DFT results

| Compound | Symmetry | Functional | Permittivity at 633 nm (ε1) | Permittivity at 633 nm (ε2) |
|---|---|---|---|---|
| LaYPt2Ga2 intermetallic | P-3m1 | r²SCAN | -4.5 | 10 |
| calcium iridium copper germanide (Ca2Ir3CuGe4) | P-4m2 | r²SCAN | -11 | 10 |
| Nb2PTe2 | R-3m | r2SCAN+rVV10 | 17 | 16 |
| Nb2VGe2 | P4/mbm | r²SCAN | 0.12 | 21 |
| Ba5Al5Bi intermetallic | P-6m2 | r²SCAN | 2.4 | 17 |
| Sc2NiPt3 intermetallic | Cmmm | r²SCAN | 5.4 | 26 |
| LaRh2Cu4 | I4/mmm | r²SCAN | -4.0 | 20 |
| Mg3Pt2In | Cmmm | r²SCAN | -10 | 13 |
| rubidium potassium barium bromide (Rb2K3BaBr6) | C2/m | r2SCAN+rVV10 | 1.9 | 0.59 |
| Ca3Zn2Al4 intermetallic | C2/m | r²SCAN | -9.0 | 22 |
| BaPtAl intermetallic | Pnma | r²SCAN | -5.4 | 14 |
| Ti4C2SbTe | P-6m2 | r²SCAN | -2.3 | 16 |
| La4Pt3 intermetallic | R-3c | r²SCAN | -8.4 | 15 |
| LiCo5Al6 | Cmmm | r²SCAN | -3.0 | 14 |
| niobium germanide (Nb3Ge2) | P4/mbm | r²SCAN | -1.3 | 21 |
| Mg2Ni2Zn intermetallic | P4/mbm | r²SCAN | -0.50 | 17 |